DFT results

- 2H-aluminium nitride, K on the Al site (K(Al)), charge +1, spin 3/2, about C3v symmetry, nucleus: N with 4 Al at 1.86 to 1.90 Å, 2.77 Å from the atom with the most spin, mean of 6 alike: HSE06 (remark: a state with opposed spins is lower; the ground state is unsure) isotropic ¹⁴N hfcc 1.55 MHz, ¹⁴N anisotropic hyperfine constant b (A∥ = a + 2b) 0.92 MHz, quadrupolar coupling constant CQ for nitrogen-14 -0.09 MHz, local spin population from Voronoi analysis 0.046 electrons, Ns↑ − Ns↓ in the atom's PAW sphere 0.002 electrons, spin-up minus spin-down p occupation in the atom's PAW sphere 0.034 electrons
- wurtzite gallium mononitride [P63mc], F–Mg complex (F(N)–Mg(Ga)), charge 0, spin 1/2, about C1 symmetry, nucleus: N with 4 Ga at 1.94 to 1.95 Å, 1.95 Å from the atom with the most spin: DD-PBE0 on HSE06 geometries (remark: this charge is never the stable one) isotropic ¹⁴N hfcc 26.7 MHz, ¹⁴N anisotropic hyperfine constant b (A∥ = a + 2b) 2.92 MHz, quadrupolar coupling constant CQ for nitrogen-14 -0.21 MHz, local spin population from Voronoi analysis 0.065 electrons
- zinc-blende boron nitride, C–Mg complex (C(N)–Mg(B)), charge -1, spin 1/2, about C3v symmetry, nucleus: N with 3 B at 1.50 Å and 1 Mg at 1.83 Å, 3.04 Å from the atom with the most spin, mean of 3 alike: PBEsol on HSE06 geometries isotropic ¹⁴N hfcc 1.79 MHz, ¹⁴N anisotropic hyperfine constant b (A∥ = a + 2b) 1.10 MHz, quadrupolar coupling constant CQ for nitrogen-14 -3.19 MHz, local spin population from Voronoi analysis 0.016 electrons